Calculations on interstitial Cu at the Σ3 (112)[1-10] symmetric tilt grain boundary in rock-salt TiN (lowest-energy interstitial site, one solute atom per 0.88 nm²) with r²SCAN (remark: not checked against measurements) yield a segregation energy from an interstitial site in bulk TiN (negative if bound) of -5.89 eV.